Simulation summary

Calculations on tetragonal BaMnSb2 in #139 (uniaxial strain ∥ [110]: +1.5%) with r2SCAN yield an average strain perpendicular to the loading direction of -0.350 %. Calculations on orthorhombic Li2FeO2 in #71 with PBEsol yield an atomic volume of 9 Å3/atom.